Compound, Theory, Remark, Acid ionization constant (pK_a) at 25 °C
reaction [Pd(OH)3(H2O)3]⁺(aq) ⇌ [Pd(OH)4(H2O)2](aq) + H⁺(aq), ωB97M-V/C-PCM//B3LYP-D4 with no outer waters and a literature proton hydration energy, the same calculation in ωB97M-V/SMD missed its lab check, -0.4